Simulation summary

| Compound | Case | Theory | Remark | Site-projected s spin magnetisation (PAW sphere) [electrons] | p-projected spin density integrated over the atomic PAW sphere [electrons] | d-orbital spin population in the atom's PAW sphere [electrons] |
|---|---|---|---|---|---|---|
| amorphous InGaZnO4 (cooled at 270 K/ps) | Ga atom (neighbours O at 1.89, 1.89 and 1.94 Å; nearest metal In at 2.99 Å; 1.88 Å from the defect) with the most spin in its sphere at an O vacancy holding one H (charge 0; as H on metal; the missing O was bonded to 2 In and 1 Ga; nearest metals Ga at 1.9 Å, In at 2.3 Å, Zn at 2.7 Å, In at 2.7 Å and In at 3.6 Å) | r²SCAN | a learned potential made the glass; it may ionize in a larger cell; this form is never the stable one in HSE06 | 0.208 | 0.134 | -0.006 |